formula & symmetry & case & method & result \\
\hline
Cd₂SSe & - & 2D form & PBE & mean NN distance 2.705 angstrom; z_max − z_min of the atomic positions 3.152 angstrom; cell length a 3.860 angstrom; average of the 3 shortest interatomic distances from the Cd site 2.742 angstrom \\
TiCuSn & P6₃mc, hexagonal & +1.5% shear strain between [1-100] and [11-20] & PBEsol & mean NN distance 2.616 angstrom; minimum distance from Sn to its nearest neighbors 2.521 angstrom; maximum first-shell Sn–neighbour separation r_max 3.217 angstrom \\
TaNbN2 & Amm2 & +1% uniaxial strain along [100], other dimensions held & r2SCAN & mean NN distance 2.208 angstrom; minimum distance from N to its nearest neighbors 2.197 angstrom; maximum first-shell N–neighbour separation r_max 2.242 angstrom \\
CuBiSCl₂ & Cmcm, orthorhombic & -3% uniaxial strain along [010], other dimensions held & PBE & mean NN distance 2.555 angstrom; minimum distance from Bi to its nearest neighbors 2.719 angstrom; maximum first-shell Bi–neighbour separation r_max 3.177 angstrom \\
Sn₂GeGa & Cm, monoclinic & on the lattice of Sn2GeSi & PBEsol & mean NN distance 2.708 angstrom; average of the 5 shortest interatomic distances from the Ga site 2.812 angstrom \\
Sr₂InSbO₆ & P4/mmm, tetragonal & on the lattice of Ba2InSbO6 & PBEsol & mean NN distance 2.179 angstrom; average of the 12 shortest interatomic distances from the Sr site 2.947 angstrom \\
Co₃NiSi₈ & I4/mmm, tetragonal & +2.25% biaxial strain in the (001) plane, other dimensions held & PBEsol & mean NN distance 2.339 angstrom; minimum distance from Co to its nearest neighbors 2.336 angstrom; maximum first-shell Co–neighbour separation r_max 2.339 angstrom \\
Mo₃ReS₆Se₂ & P3m1, trigonal & +3% shear strain between [1-100] and [11-20] & r2SCAN+D3(BJ) & mean NN distance 2.408 angstrom; minimum distance from S to its nearest neighbors 2.356 angstrom; maximum first-shell S–neighbour separation r_max 2.421 angstrom \\
CdSiSe2 & P-6m2 & -3% uniaxial strain along [0001], other dimensions held & rev-vdW-DF2 & mean NN distance 2.508 angstrom; minimum distance from Cd to its nearest neighbors 2.685 angstrom; maximum first-shell Cd–neighbour separation r_max 2.730 angstrom \\
cubic SrF2 & Fm-3m & -2.25% biaxial strain in the (001) plane, other dimensions held & PBEsol & mean NN distance 2.460 angstrom; minimum distance from F to its nearest neighbors 2.460 angstrom; maximum first-shell F–neighbour separation r_max 2.460 angstrom \\
Pb₂Ti₄O₉F₂ & C2/m, monoclinic & +2.25% shear strain between [010] and [100] & PBEsol & mean NN distance 1.981 angstrom; minimum distance from F to its nearest neighbors 2.278 angstrom; maximum first-shell F–neighbour separation r_max 2.571 angstrom \\
Pb₄Zn₂SeTe₅ & Pm, monoclinic & +1% uniaxial strain along [100], other dimensions held & PBE & mean NN distance 2.852 angstrom; minimum distance from Se to its nearest neighbors 2.931 angstrom; maximum first-shell Se–neighbour separation r_max 3.195 angstrom \\